layered hexagonal (held flat) GaN with Sr on 4.17% of the cation sites and Si on 4.17% of the cation sites (stress-free, one quasi-random Ga44Sr2Si2N48 cell) was studied in HSE06 on r2SCAN+rVV10 geometries (remark: not checked against measurements), where its total energy difference with respect to the wurtzite phase equals 491.4 meV per formula unit.

Within DFT-LDA, h-BN-like ZnO with 2.08% Ge and 2.08% compensating vacancies on the cation sublattice, constrained to be planar (fully relaxed, single Zn46GeO48 SQS) (remark: not checked against measurements) is found to have a total energy difference with respect to the wurtzite phase of 106.1 meV per formula unit.

Within r²SCAN, Ca/Ti co-doped rocksalt Al0.75Sc0.25N with 8.33% Ca and 8.33% Ti on the cation sites (fully relaxed, single Al28Sc12Ti4Ca4N48 SQS) (remark: the same calculation in r2SCAN+rVV10 missed its lab check) is found to have a total energy difference with respect to the wurtzite phase of 153.9 meV per formula unit.

Within r2SCAN+rVV10, Li/P co-doped rocksalt GaN with 4.17% Li and 4.17% P on the cation sites (fully relaxed, single Ga44Li2P2N48 SQS) (remark: this method missed its lab check) is found to have a total energy difference with respect to the wurtzite phase of 818.6 meV per formula unit.

Li/Zr co-doped rocksalt GaN with 8.33% Li and 16.7% Zr on the cation sites (fully relaxed, single Ga36Zr8Li4N48 SQS) was studied in r²SCAN (remark: the same calculation in r2SCAN+rVV10 missed its lab check), where its total energy difference with respect to the wurtzite phase equals 521.7 meV per formula unit.

zinc blende GaN co-doped with 4.17% Be and 4.17% Sn on the cation sites (fully relaxed, single Ga44Be2Sn2N48 SQS) was studied in r²SCAN (remark: not checked against measurements), where its total energy difference with respect to the wurtzite phase equals 21.2 meV per formula unit.

Within GGA-PBEsol, layered hexagonal (held flat) Zn0.67Mg0.33O with Zr on 2.08% of the cation sites and compensating vacancies on 2.08% of the cation sites (stress-free, one quasi-random Zn30Mg16ZrO48 cell) (remark: not checked against measurements) is found to have a total energy difference with respect to the wurtzite phase of 29.7 meV per formula unit.

Within r2SCAN+rVV10, zinc blende GaN with P on 2.08% of the anion sites (stress-free, Ga48PN47 cell) (remark: not checked against measurements) is found to have a total energy difference with respect to the wurtzite phase of 11.0 meV per formula unit.

lithium and silicon co-doped GaN, hexagonal BN-like polymorph with planarity enforced, 4.17% and 8.33% of cation sites respectively (fully relaxed, single Ga42Si4Li2N48 SQS) was studied in r2SCAN+rVV10 (remark: not checked against measurements), where its total energy difference with respect to the wurtzite phase equals 468.3 meV per formula unit.

layered hexagonal (held flat) Al0.75Sc0.25N with C on 4.17% of the anion sites and O on 4.17% of the anion sites (stress-free, one quasi-random Al36Sc12C2N44O2 cell) was studied in DFT-LDA (remark: not checked against measurements), where its total energy difference with respect to the wurtzite phase equals 71.4 meV per formula unit.

Within DFT-LDA, zinc blende AlN co-doped with 16.7% Ga and 16.7% Lu on the cation sites (fully relaxed, single Al32Ga8Lu8N48 SQS) (remark: not checked against measurements) is found to have a total energy difference with respect to the wurtzite phase of 49.4 meV per formula unit.

Y-doped rocksalt AlN with 8.33% of the cation sites substituted (fully relaxed, single Al44Y4N48 SQS) was studied in GGA-PBEsol (remark: the same calculation in r2SCAN+rVV10 missed its lab check), where its total energy difference with respect to the wurtzite phase equals 213.2 meV per formula unit.

Within r²SCAN, Be/Ti co-doped rocksalt GaN with 16.7% Be and 16.7% Ti on the cation sites (fully relaxed, single Ga32Be8Ti8N48 SQS) (remark: the same calculation in r2SCAN+rVV10 missed its lab check) is found to have a total energy difference with respect to the wurtzite phase of 654.6 meV per formula unit.

Within r²SCAN, zinc blende GaN co-doped with 16.7% Be and 16.7% Si on the cation sites (fully relaxed, single Ga32Be8Si8N48 SQS) (remark: not checked against measurements) is found to have a total energy difference with respect to the wurtzite phase of -15.9 meV per formula unit.

Within DFT-LDA, lithium and titanium co-doped AlN, hexagonal BN-like polymorph with planarity enforced, 8.33% and 16.7% of cation sites respectively (fully relaxed, single Al36Ti8Li4N48 SQS) (remark: not checked against measurements) is found to have a total energy difference with respect to the wurtzite phase of 30.6 meV per formula unit.

Within GGA-PBEsol, magnesium and tungsten co-doped AlN, hexagonal BN-like polymorph with planarity enforced, 37.5% and 12.5% of cation sites respectively (fully relaxed, single Al24Mg18W6N48 SQS) (remark: not checked against measurements; a structure wasn't relaxed in its final electronic state; a structure has almost no gap, so the k-mesh may be too coarse; sensitive to the k-mesh or electronic state) is found to have a total energy difference with respect to the wurtzite phase of -4.3 meV per formula unit.

Within r²SCAN, zinc blende ZnO co-doped with 16.7% Li and 16.7% Ga on the cation sites (fully relaxed, single Zn32Li8Ga8O48 SQS) (remark: not checked against measurements) is found to have a total energy difference with respect to the wurtzite phase of -1.4 meV per formula unit.

Within r²SCAN, layered hexagonal phase of GaN with a chromium cation fraction of 4.17%, constrained to stay flat (fully relaxed, single Ga46Cr2N48 SQS) (remark: not checked against measurements) is found to have a total energy difference with respect to the wurtzite phase of 452.4 meV per formula unit.

zinc blende GaN with Be on 8.33% of the cation sites and Si on 8.33% of the cation sites (stress-free, one quasi-random Ga40Be4Si4N48 cell) was studied in HSE06 on r2SCAN+rVV10 geometries (remark: not checked against measurements), where its total energy difference with respect to the wurtzite phase equals -5.5 meV per formula unit.

Be/Zr co-doped rocksalt GaN with 25% Be and 25% Zr on the cation sites (fully relaxed, single Ga24Be12Zr12N48 SQS) was studied in HSE06 on r2SCAN+rVV10 geometries (remark: the same calculation in r2SCAN+rVV10 missed its lab check), where its total energy difference with respect to the wurtzite phase equals 455.6 meV per formula unit.

Within r2SCAN+rVV10, layered hexagonal (held flat) AlN with In on 16.7% of the cation sites and La on 16.7% of the cation sites (stress-free, one quasi-random Al32In8La8N48 cell) (remark: not checked against measurements) is found to have a total energy difference with respect to the wurtzite phase of 327.3 meV per formula unit.

zinc and silicon co-doped Al0.67Sc0.33N, hexagonal BN-like polymorph with planarity enforced, 4.17% and 4.17% of cation sites respectively (fully relaxed, single Al28Sc16Si2Zn2N48 SQS) was studied in GGA-PBEsol (remark: not checked against measurements), where its total energy difference with respect to the wurtzite phase equals 50.3 meV per formula unit.

Within HSE06 on r2SCAN+rVV10 geometries, layered hexagonal (held flat) Zn0.67Mg0.33O with Hf on 4.17% of the cation sites and compensating vacancies on 4.17% of the cation sites (stress-free, one quasi-random Zn28Mg16Hf2O48 cell) (remark: not checked against measurements) is found to have a total energy difference with respect to the wurtzite phase of 28.7 meV per formula unit.

zinc blende GaN co-doped with 4.17% Sr and 4.17% Ge on the cation sites (fully relaxed, single Ga44Sr2Ge2N48 SQS) was studied in GGA-PBEsol (remark: not checked against measurements), where its total energy difference with respect to the wurtzite phase equals 29.0 meV per formula unit.